Simulation summary

Calculations on MgGaON (space group No. 29) with DFT (r2SCAN) yield a hole mass (along c) of 0.66 m_e and a hole mass (along a) of 2.9 m_e.
With r²SCAN+rVV10, we obtain for C22H28N6O8Zn (space group P-1) a hole mass (at 3° from b) of 2.9 m_e and a hole mass (at 11° from the normal to the bc plane) of 28 m_e.
Calculations on ordered Rb1.5K0.5S (space group No. 115) with r²SCAN+rVV10 yield a hole mass (in the ab plane) of 6.2 m_e and a hole mass (along c) of 3.4 m_e.
Calculations on Sc3GaO6 (space group R-3) with DFT (r2SCAN) yield a hole mass (in the ab plane) of 3.2 m_e and a hole mass (along c) of 4.5 m_e.